{"formula": "KLaPbF6", "sg": "P3", "xc": "HSE06", "heat of formation [eV atom⁻¹]": -3.38}
{"formula": "LiHgBiF6", "sg": "P3", "xc": "AM05", "remark": "doubtful: it includes the strain energy of another functional's geometry", "heat of formation [eV atom⁻¹]": -2.14}
{"formula": "ZrAgInAl", "sg": "Pmmm", "xc": "MS-B86bl", "heat of formation [eV atom⁻¹]": -0.35}
{"formula": "Hf2RhAu3", "sg": "P4mm", "xc": "SevenNet-0 (machine-learned potential)", "heat of formation [eV atom⁻¹]": -0.68}
{"formula": "CdHg2Zn2S5", "sg": "Imm2", "xc": "mBEEF", "remark": "doubtful: it includes the strain energy of another functional's geometry", "heat of formation [eV atom⁻¹]": -0.55}
{"formula": "TaZr2Si3C6", "sg": "P3m1", "xc": "vdW-DF2", "remark": "doubtful: it includes the strain energy of another functional's geometry", "heat of formation [eV atom⁻¹]": -0.12}
{"formula": "RbCa2BO3Br2", "sg": "R32", "xc": "PBEsol", "heat of formation [eV atom⁻¹]": -2.50}
{"formula": "CuAlTe2", "sg": "I-42d", "xc": "PET-OMat-S (machine-learned potential)", "heat of formation [eV atom⁻¹]": -0.34}